Simulation summary

- freestanding ZrO2 membrane with (011) faces and 8 cation layers, derived from the monoclinic P21/c polymorph, O → 2 Cl substitution, 1 per 38 Å² on each side: r2SCAN on r2SCAN+rVV10 geometries (remark: not checked against measurements) surface energy per unit area (mean of both faces, relative to the crystal and free HCl and H2O at 0 K) 0.5 J/m^2, formation energy relative to bulk monoclinic P21/c and gas-phase HCl and H2O at 0 K 139.7 meV per cation, energy of the exchange reaction between the bare film and HCl, evolving H2O, per O replaced by 2 Cl (negative if exothermic) -2.645 eV, vacuum-level difference ΔE_vac between the two sides (absolute value) 0.00 eV
- a free-standing (110) film of 6 cation layers cut from tetragonal (P42/nmc) Hf0.5Zr0.5O2, indexed on a 3.6 × 3.6 × 5.2 Å cell, Hf and Zr in alternate planes, with 1 H2O taken up on each face per 26 Å² cell: PBEsol on r2SCAN+rVV10 geometries (remark: the same calculation in r2SCAN+rVV10 missed its lab check; it may have no barrier to the lower form; only metastable) surface energy per unit area (mean of both faces, relative to the crystal and free H2O at 0 K) 0.7 J/m^2, ΔE per adsorbed H2O with respect to the clean film (negative when adsorption is favored) -1.896 eV
- substrate-free HfO2 film 5 cation layers thick, cut parallel to the (101) plane of the tetragonal P42/nmc crystal, indexed in a 3.6 × 3.6 × 5.2 Å basis, double-sided H2O adsorption, 3 per side per 45 Å² cell: one-shot HSE06 on r2SCAN+rVV10 orbitals and geometries (remark: the same calculation in r2SCAN+rVV10 missed its lab check; it may have no barrier to the lower form; only metastable) surface energy per unit area (mean of both faces, relative to the crystal and free H2O at 0 K) 0.0 J/m^2, ΔE per adsorbed H2O with respect to the clean film (negative when adsorption is favored) -1.142 eV
- WAl5 (0001) (P6_322), outer planes as cut: Al2W/Al3/Al2W/Al3 at depths of 0.0/2.2/4.4/6.6 Å: optB88-vdW//rev-vdW-DF2 (remark: not checked against measurements) surface energy per unit area (at mid-range chemical potentials) 2.0 J/m^2
- PtSi (110) (Pnma), outer planes as cut: Pt2/Si/Si/Pt at depths of 0.0/0.6/1.0/1.5 Å, axes: 5.7 × 3.6 × 6.0 Å: rev-vdW-DF2 (remark: not checked against measurements) surface energy per unit area (at mid-range chemical potentials) 1.7 J/m^2, surface energy per unit area (Si-poor limit) 1.6 J/m^2, surface energy per unit area (Si-rich limit) 1.8 J/m^2
- free-standing α-Ga2O3 in the corundum structure (R-3c, (01-12) slab, thickness = 3 cation layers), indexed with a = 5.0 Å, b = 5.0 Å, c = 13.4 Å, no adsorbates: one-shot HSE06 on r2SCAN+rVV10 orbitals and geometries (remark: not checked against measurements) surface energy per unit area (mean of both faces) 1.5 J/m^2, energy relative to the bulk β (C2/m) phase 891.5 meV per cation, energy of the crystal that it was cut from relative to the bulk β (C2/m) phase 72.4 meV per cation
- a free-standing (-201) film of 10 cation layers cut from θ (C2/m) Al2O3, indexed on a 11.8 × 2.9 × 5.6 Å cell, bare: PBEsol on r2SCAN+rVV10 geometries (remark: not checked against measurements) surface energy per unit area (mean of both faces) 1.3 J/m^2, energy relative to the bulk α (corundum, R-3c) phase 261.1 meV per cation, energy of the crystal that it was cut from relative to the bulk α (corundum, R-3c) phase 94.7 meV per cation, vacuum-level difference ΔE_vac between the two sides (absolute value) 0.00 eV
- free-standing TiO2(001) thin film (rutile, P42/mnm, 10 cation layers), 2×2 cell of area 84 Å², 4 O on each side replaced one-for-one with NH: LDA on r2SCAN+rVV10 geometries (remark: not checked against measurements) surface energy per unit area (mean of both faces, relative to the crystal and free NH3 and H2O at 0 K) 2.3 J/m^2, E(products) − E(reactants) per O replaced by NH when the bare slab reacts with NH3 and liberates H2O 0.958 eV
- (11-20) slab in vacuum with 10 cation layers cleaved from bulk wurtzite ZnO (space group P6_3mc), 4 H2O adsorbed on each surface per 29 Å² cell: r2SCAN on r2SCAN+rVV10 geometries (remark: the same calculation in r2SCAN+rVV10 missed its lab check) surface energy per unit area (mean of both faces, relative to the crystal and free H2O at 0 K) -0.8 J/m^2, ΔE per adsorbed H2O with respect to the clean film (negative when adsorption is favored) -0.909 eV